Calculated properties

Within HISS, a substitutional technetium impurity at the aluminum site in wurtzite AlN in No. 186 (total magnetic moment 2 μB for q = +2 and 1 μB for q = +1) is found to have a mass-weighted displacement ΔQ between the charge states (+2/+1) of 1.50 amu^½ Å and a largest displacement of an atom between the charge states (+2/+1) of 0.12 Å.

the reaction Rh(Me-amd)(CO)2* → Rh(CO)2* + Me-amd* on Rh(111) precovered with 7.6 CO per nm² (1.57 nm² cell, Me-amd: N,N'-dimethylacetamidinate) was studied in rev-vdW-DF2 (remark: this method missed its lab check on clean surfaces' barriers), where its activation barrier from the adsorbed reactant equals 0.42 eV.

a Ga dangling bond (backed by two Sb and one O) near the interface of Al2O3 on Ga-terminated GaSb(001) (0.2 Å into the GaSb from interface 1, the upper cation-terminated (001) face of GaSb against Al2O3, total charge 0, reaction: Ga• + H2O → Ga-OH + H) was studied in HISS (remark: one path at one site in one model; the released atom ends up bonded, not free; more than one step, with one saddle converged; the reactants have a lower arrangement; not checked against measurements), where its forward barrier equals 0.53 eV.

Substitutional Co on the Ni sublattice at an anti-phase boundary on (110) in NiAl in No. 221 (R = 1/2[1-11], after in-plane sliding away from the ideal structure) was studied in RPBE on r2SCAN geometries (remark: not checked against measurements; this method finds another magnetic state), where its segregation energy (on the site nearest the fault plane, negative if bound) equals 0.098 eV and its segregation energy (on the site near the fault that is lowest in r2SCAN, but not in this method, negative if bound) equals 0.006 eV.

As on Si's site next to S on C's site in 4H-SiC in P63mc (4H polytype, charge +1, C3v symmetry, atom: the defect's S, with 3 Si and 1 As as neighbours) was studied in RPBE at r2SCAN's lattice, where its single-atom (Einstein) wavenumber (stiffest axis, with all other atoms held) equals 415 cm-1.

An O atom (bonded to 2 In and 1 Ga at 1.82 to 2.12 Å) in amorphous 3:1:1 indium-gallium-zinc oxide (pristine, quenched model 7) was studied in LAK on r2SCAN geometries (remark: such values missed their lab check; a learned potential made the glass), where its quadrupole coupling C_Q of ¹⁷O equals 5.05 MHz.

the second intermediate in the aqueous oxidation of the Ge-Ge bond of Ge(OH)2F-GeH3 (a cluster model of germanium) by peracetic acid (3 further explicit waters, etchant at 1 mol/L, multistep oxidation; at this point: adduct) was studied in B3LYP-D4/C-PCM, where its Ge-Ge distance (bond to the leaving group) equals 2.453 Å.

Within r²SCAN, an O atom (neighbours Zn at 1.95 Å (which has 4 O), Zn at 2.12 Å (4 O), In at 2.19 Å (5 O), In at 2.35 Å (6 O); 2.2 Å from the defect) at an O vacancy (charge +2; the missing O was bonded to 1 In and 4 Zn; nearest metals Zn at 2.0 Å, Zn at 2.1 Å, Zn at 2.3 Å, In at 2.4 Å and Zn at 3.0 Å) in amorphous indium zinc oxide with an atomic In:Zn ratio of 1:3 (remark: such values missed their lab check; a learned potential made the glass; includes a lasting rearrangement of the glass) is found to have a quadrupole coupling C_Q of ¹⁷O of 2.67 MHz and a field-gradient asymmetry η of 0.59.

Within HSE06-D3(BJ)//r2SCAN+rVV10 with a CCSD(T) cluster correction, the etch step (*N)2(*NH)Si(SH) + HF(g) + H2O(g) → (*N)2(*NH)SiF + H2O(g) + H2S(g) (HF replacing SH, with H2O as the proton's relay) on (0001)-oriented β-Si3N4 covered by NH2 and NH species at respective areal densities of 6.0 and 6.0 per nm² (cell area 1.50 nm²) (remark: not checked against measurements) is found to have a co-adsorption energy of both molecules before reaction (negative if bound) of -1.31 eV.

Within binary-encounter-Bethe (BEB) theory on G0W0 levels//ωB97X-D3(BJ), gaseous CoCp(PMe3) (name: (cyclopentadienyl)(trimethylphosphine)cobalt) (remark: not checked against measurements) is found to have a peak total electron-impact ionization cross section of 31.0 Å² and an electron energy at the peak of the ionization cross section of 76 eV.

A copper interstitial defect complexed with a substitutional hafnium impurity at the silicon site in quartz (SiO2) in No. 154 (charge 0, spin 1/2, about C1 symmetry, nucleus: O with 2 Si at 1.63 to 1.64 Å and 1 Cu at 2.14 Å, 2.14 Å from the atom with the most spin) was studied in PBEsol on HSE06 geometries (remark: this charge is never the stable one), where its isotropic ¹⁷O hyperfine coupling a equals -36.7 MHz, its axial ¹⁷O hyperfine coupling b (A∥ = a + 2b) equals -2.73 MHz, its quadrupole coupling eQVzz/h of ¹⁷O equals -4.83 MHz and its net spin on the atom (in its Voronoi cell) equals 0.025 electrons.

Within r2SCAN+rVV10, a Si atom (in C3H9Si; bonded to 3 C, and to As of the surface) of the adsorbed product of the step SiMe3(NMe2) → SiMe3* + NMe2* on bare InAs(110) (coverage 0.64 per nm²) (remark: the product may have lower forms) is found to have a shortest bond length Si-C of 1.86 Å, a longest bond length Si-C of 1.87 Å, a bond length Si-As (to the surface) of 2.37 Å and a height above the adsorbate-free surface's top heavy atom of 1.7 Å.

An O atom (bonded to 2 In and 1 Zn; to 2 In, 1 Ga and 1 Zn without the defect; 3.52 Å from the defect) at interstitial H (charge +1; as a hydroxyl; nearest metals In at 2.6 Å, In at 2.7 Å, Ga at 2.7 Å, In at 2.8 Å and In at 3.0 Å) in amorphous 2:1:2 indium-gallium-zinc oxide was studied in HSE06 on r2SCAN geometries (remark: such values missed their lab check; a learned potential made the glass), where its quadrupole coupling C_Q of ¹⁷O equals 3.88 MHz.

ruthenium (0001) surface, bare before adsorption, with 7.9 × 10¹⁴ I atoms/cm² adsorbed (0.76 nm² supercell) was studied in r2SCAN+rVV10 (remark: this method missed its lab check on level shifts), where its work function equals 4.43 eV and its change in work function from the unmodified surface equals -0.65 eV.

A substitutional lithium impurity at the gallium site complexed with a substitutional beryllium impurity at the gallium site in beta-Ga2O3 in No. 12 (charge 0, spin 1/2, on the Ga site with 4 O at a mean 1.84 Å and the Ga site with 4 O at a mean 1.84 Å, about C1 symmetry, nucleus: O with 1 Be at 1.65 Å and 2 Ga at 1.86 to 2.06 Å, 2.32 Å from the atom with the most spin) was studied in HSE06, where its isotropic ¹⁷O hyperfine coupling a equals -67.5 MHz, its axial ¹⁷O hyperfine coupling b (A∥ = a + 2b) equals -53.4 MHz, its quadrupole coupling eQVzz/h of ¹⁷O equals 1.53 MHz, its field-gradient asymmetry η equals 0.57, its net spin on the atom (in its Voronoi cell) equals 0.316 electrons and its net s spin on the atom (in its PAW sphere) equals 0.010 electrons.

gaseous GaCl(OH) (name: chloro(hydroxo)gallium) was studied in G0W0@ωB97X-D3(BJ)//ωB97X-D3(BJ) (remark: not checked against measurements), where its binding energy of occupied level 1 (counted from the highest, with levels of like energy grouped) equals 9.1 eV, its binding energy of occupied level 2 (counted from the highest, with levels of like energy grouped) equals 11.8 eV, its binding energy of occupied level 3 (counted from the highest, with levels of like energy grouped) equals 11.9 eV, its binding energy of occupied level 4 (counted from the highest, with levels of like energy grouped) equals 12.4 eV, its binding energy of occupied level 5 (counted from the highest, with levels of like energy grouped) equals 13.2 eV and its binding energy of occupied level 6 (counted from the highest, with levels of like energy grouped) equals 13.8 eV.